DFT results

HSE06 gives Ge4SeS3 (Cm, monoclinic) (remark: doubtful: it includes the strain energy of another functional's geometry) an energy of mixing ΔE_mix (reference states: GeS and GeSe, both in space group P3m1) of 3.585 meV atom⁻¹.